Simulation summary

| Compound | System | Theory | Remark | Result |
|---|---|---|---|---|
| tetragonal (P42/nmc) HfO2 with Y on 12.5% of the cation sites and compensating vacancies on 3.12% of the O sites, with the dopants clustered on neighbouring sites | stress-free, Hf28Y4O62 cell | PBEsol | not checked against measurements; the tetragonal cell is distorted, and is tetragonal only on average | calculated band gap (counting any defect levels) 4.36 eV |
| multilayer MoSe$_{2}$ with 8 layers in the AbA-BcB-CaC-AbA-BcB-CaC-AbA-BcB configuration | bottom-up stacking notation, uppercase anions | rev-vdW-DF2 | not checked against measurements | calculated band gap 0.69 eV |
| wurtzite GaN with Zn on 4.17% of the cation sites and Hf on 4.17% of the cation sites | stress-free, one quasi-random Ga44Zn2Hf2N48 cell, uniform polarization reversal through the layered hexagonal structure | HSE06 on r2SCAN+rVV10 geometries | - | calculated band gap (at the transition state) 2.65 eV |
| wz-GaN with a cation-site Y concentration of 16.7% | (0001) growth plane, 0% biaxial strain, disorder represented by a single quasi-random Ga$_{40}$Y$_{8}$N$_{48}$ supercell | r2SCAN+rVV10 | the same calculation in HSE06 missed its lab check | calculated band gap (counting any defect levels) 2.33 eV |
| rs-Ga$_{0.75}$Sc$_{0.25}$N with 4.17 cation% In | fully relaxed, single Ga$_{34}$Sc$_{12}$In$_{2}$N$_{48}$ SQS | HSE06 on r2SCAN+rVV10 geometries | this method missed its lab check | calculated band gap (counting any defect levels) 2.60 eV |
| wz-Al$_{0.67}$Sc$_{0.33}$N with a cation-site La concentration of 8.33% | (0001) growth plane, +1% biaxial strain, disorder represented by a single quasi-random Al$_{28}$Sc$_{16}$La$_{4}$N$_{48}$ supercell | LDA | the same calculation in HSE06 missed its lab check | calculated band gap (counting any defect levels) 2.49 eV |
| layered hexagonal (held flat) GaN with La on 8.33% of the cation sites | clamped to the wurtzite phase's (0001) plane at -1% biaxial strain, one quasi-random Ga44La4N48 cell | r2SCAN | the same calculation in HSE06 missed its lab check | calculated band gap (counting any defect levels) 1.68 eV |
| wurtzite Al0.75Sc0.25N with Ga on 8.33% of the cation sites | (0001) film at +3% biaxial strain, one quasi-random Al32Sc12Ga4N48 cell, uniform polarization reversal through the layered hexagonal structure | HSE06 on r2SCAN+rVV10 geometries | - | calculated band gap (at the transition state) 2.99 eV |
| polar orthorhombic (Pca21) HfO2 with Sc on 3.12% of the cation sites and F on 1.56% of the anion sites | stress-free, one quasi-random Hf31ScO63F cell, uniform polarization reversal through the tetragonal structure | HSE06 on r2SCAN+rVV10 geometries | - | calculated band gap (at the transition state) 6.39 eV |
| wurtzite AlN with Y on 16.7% of the cation sites | (0001) film at +2% biaxial strain, one quasi-random Al40Y8N48 cell | r2SCAN+rVV10 | the same calculation in HSE06 missed its lab check | calculated band gap (counting any defect levels) 3.73 eV |
| w-AlN | (0001) film, ε$_{xx}$ = ε$_{yy}$ = +1% | G0W0@r2SCAN on r2SCAN+rVV10 geometries | the same calculation in HSE06 missed its lab check | calculated band gap 6.19 eV |
| 180° DW on (010) in o-ZrO$_{2}$ (Pca21) | tetragonal pattern retained, polar layers in registry, ε$_{a}$ = 0% and ε$_{b}$ = +3% normal to the polar axis | r2SCAN+rVV10 | not checked against measurements | calculated band gap (of a single domain, on the supercell's k-mesh) 4.31 eV; calculated band gap (with the walls, on the supercell's k-mesh) 4.27 eV; valence band edge relative to a single domain's 0.04 eV; conduction band edge relative to a single domain's 0.01 eV |
| planar-constrained hexagonal h-GaN with 16.7% of the cations replaced by Ca and 16.7% by Si | fully relaxed, single Ga$_{32}$Ca$_{8}$Si$_{8}$N$_{48}$ SQS | HSE06 on r2SCAN+rVV10 geometries | this method missed its lab check | calculated band gap (counting any defect levels) 2.19 eV |
| rutile-structured TiO$_{2}$ | epitaxial (001) film, -2% in-plane biaxial strain, P42/mnm symmetry | PBEsol | not checked against measurements | calculated band gap 1.86 eV |
| polar orthorhombic (Pca21) ZrO2 with Y on 12.5% of the cation sites and compensating vacancies on 3.12% of the O sites, with the dopants filling adjacent cation planes in turn, normal to the polar phase's b axis | stress-free, Zr28Y4O62 cell | HSE06 on r2SCAN+rVV10 geometries | not checked against measurements; the polar phase is strongly distorted | calculated band gap (counting any defect levels) 5.36 eV |
| 8-layer stack of H-MoTe2 in AbA BcB CaC AbA BcB CaC AbA BcB stacking | bottom-up stacking notation, uppercase anions | optB86b-vdW | not checked against measurements | calculated band gap 0.61 eV |
| 4L-MoS$_{2}$ (AbA BcB CaC AcA) | bottom-up stacking notation, uppercase anions | rev-vdW-DF2 with spin-orbit coupling | not checked against measurements | calculated band gap 0.95 eV |
| antipolar o-HfO$_{2}$ (Pbca) containing 6.25% Y and 3.12% Si on a cation basis plus compensating V_O on 1.56% of the O sublattice | fully relaxed, single Hf$_{29}$Y$_{2}$SiO$_{63}$ SQS | r2SCAN | not checked against measurements | calculated band gap (counting any defect levels) 4.74 eV |
| Ge-substituted Hf$_{0.5}$Zr$_{0.5}$O$_{2}$ (monoclinic, P21/c) with a Ge cation fraction of 6.25% | lattice-matched to the polar phase's (001) plane under +1% biaxial strain, own minimum-energy orientation, cation disorder from a single Hf$_{15}$Zr$_{15}$Ge$_{2}$O$_{64}$ SQS | r2SCAN+rVV10 | not checked against measurements | calculated band gap (counting any defect levels) 4.23 eV |
| La-substituted polar orthorhombic ZrO$_{2}$ with La on 6.25% of cation sites and 1.56% of the O sites vacant to compensate it | (111) growth plane, -1% biaxial strain, disorder represented by a single quasi-random Zr$_{30}$La$_{2}$O$_{63}$ supercell | PBEsol | not checked against measurements | calculated band gap (counting any defect levels) 3.39 eV |
| WSe$_{2}$/In$_{2}$S$_{3}$ heterobilayer with polar α-In$_{2}$Se$_{3}$-type In$_{2}$S$_{3}$ | 2×2 WSe$_{2}$ on the tetrahedral side of a √3×√3 polar layer strained to match, 30° twist, P toward WSe$_{2}$ | rev-vdW-DF2 | not checked against measurements | calculated band gap 1.02 eV |
| W-doped monoclinic Hf$_{0.5}$Zr$_{0.5}$O$_{2}$ (P21/c) with 12.5% of cation sites doped and charge-compensating cation vacancies on 6.25% of cation sites | fully relaxed, single Zr$_{14}$Hf$_{12}$W$_{4}$O$_{64}$ SQS | HSE06 | not checked against measurements | calculated band gap (counting any defect levels) 4.34 eV |
| cubic rocksalt (B1) AlN with calcium and zirconium substituting 25% and 25% of the cations, respectively | fully relaxed, single Al$_{24}$Ca$_{12}$Zr$_{12}$N$_{48}$ SQS | HSE06 on r2SCAN+rVV10 geometries | this method missed its lab check | calculated band gap (counting any defect levels) 2.44 eV |
| monoclinic (P21/c) Hf0.5Zr0.5O2 with Gd on 6.25% of the cation sites and compensating vacancies on 1.56% of the O sites | clamped to the polar phase's (001) plane at +2% biaxial strain, in its own lowest orientation, one quasi-random Hf15Zr15Gd2O63 cell | HSE06 on r2SCAN+rVV10 geometries | not checked against measurements; 4f levels left out | calculated band gap (counting any defect levels) 5.29 eV |